Computed values

- O_i near the interfaces of the Hf₀.₅Zr₀.₅O₂/SiO₂/Si(001) stack, 2.6 Å into the amorphous SiO2 from interface 4, the lower (001) face of Si against SiO2, bonded to 1 O + 1 Si at charge 0: HSE06 (remark: one site in one model; shallow levels aren't counted) stable charge across the gap of Si 0.00 e
- regular Si-Si bond with added OH near the interface of nitrided SiO2 on Si(001), Si side of interface 1, d = 1.2 Å: HISS (remark: one site in one model; shallow levels aren't counted; a lower structure may be missing) stable charge across the gap of Si 1 e
- Ge on Si's site near the interface of HfO2/SiO2 on Si(001), 2.5 Å into the amorphous SiO2 from interface 2, the first interface of SiO2 with HfO2, at a site bonded to 4 O: HISS (remark: one site in one model; shallow levels aren't counted) stable charge across the gap of Si 0.00 e
- Si₂N₂O/Si(001) interface, Si dangling bond (backed by three Si, a centre of the Pb family) with added Cl near the interface, Si side of interface 1, d = 0.9 Å: HISS (remark: one site in one model; shallow levels aren't counted; a lower structure may be missing) stable charge across the gap of Si 0.00 e